DFT results

r²SCAN gives Si located at the Σ5 (001) twist grain boundary of bcc W (W substitutional site, 1.5 Å off the boundary plane, 1 solute/1.00 nm²) (remark: this method missed its lab check) a segregation energy from a substitutional site in bulk W (negative if bound) of -1.28 eV.